{"compound": "GdCuO2", "space_group": "P63/mmc", "system": "-1% biaxial strain in the (0001) plane", "method": "DFT-PBEsol", "remark": "without LO-TO splitting", "ω_max(Γ) [1/cm]": 722}
{"compound": "BeZn3S4", "space_group": "R3m", "system": "+0.8% uniaxial strain along [1-100]", "method": "PBE0", "calculated electronic band gap [eV]": 4.48}
{"compound": "Ta2O5", "space_group": "Pmmn", "system": "+3% uniaxial strain along [010], other dimensions held", "method": "GAM", "strain energy per atom [meV per atom]": 10.13, "tension-positive uniaxial stress [GPa]": 7.741}
{"compound": "YAsV2O8", "space_group": "I-4m2", "method": "DFT-PBEsol", "remark": "without LO-TO splitting", "ω_max(Γ) [1/cm]": 915}
{"compound": "Rb2ZnCl2Br2", "space_group": "I4/mmm", "method": "MACE-MPA-0 (machine-learned potential)", "V/N [Å³ per atom]": 31.9}
{"compound": "Cs2RbGaF6", "space_group": "R-3", "method": "SevenNet-0 (machine-learned potential)", "formation energy per atom [eV atom⁻¹]": -2.79}
{"compound": "La2PtTe", "space_group": "R-3m", "method": "hybrid DFT (HSE06)", "single-crystal elastic constant C13 [GPa]": 45.59, "single-crystal elastic constant C33 [GPa]": 109.4, "single-crystal elastic constant C44 [GPa]": 18.48, "Poisson's ratio (Hill)": 0.336, "longitudinal wave speed c_L in a polycrystal [km s⁻¹]": 3.373, "transverse acoustic velocity v_T in polycrystalline form [km s⁻¹]": 1.677}
{"compound": "SiSSe", "space_group": "Cmmm", "system": "at 8 GPa", "method": "r2SCANh", "calculated electronic band gap [eV]": 2.09}
{"compound": "Li2ThGeSe4", "space_group": "P2/m", "system": "on the lattice of Li2ThSnSe4", "method": "TPSSh", "calculated electronic band gap [eV]": 1.94}
{"compound": "YLuNb2O8", "space_group": "I-4", "method": "DFT-PBEsol", "remark": "doubtful: the cell and its end members may not have kept one structure", "energy relative to the composition-weighted average of YNbO4 and LuNbO4 in their I41/a forms [meV per atom]": 0.691}
{"compound": "RbKCl2F2", "space_group": "Cmcm", "method": "PET-MAD-S 1.6 (machine-learned potential)", "compression modulus [GPa]": 24}
{"compound": "Al2S2IBr", "space_group": "Cm", "method": "rev-vdW-DF2", "remark": "doubtful", "m_e* [m_0]": 0.54}